* tetragonal Cu3Ni2 (space group I4/mmm), uniaxial strain ε = +2% along [110]: GGA-PBEsol (remark: doubtful) density of states within about 0.2 eV of the Fermi level 0.804 states/eV per atom
* monoclinic NiPd2CoGe4 (space group Pm): optB88-vdW density of states within about 0.2 eV of the Fermi level 0.317 states/eV per atom